[DFT-PBEsol] Zn₂MgSr (space group #38): bulk modulus = 32 GPa
[r2SCAN50] ScLiK₂I₂Br₄ (space group #87) (remark: doubtful: it includes the strain energy of another functional's geometry): energy of mixing from K2LiScBr6 and K2LiScI6 in the I4/m structure = -1.135 meV/atom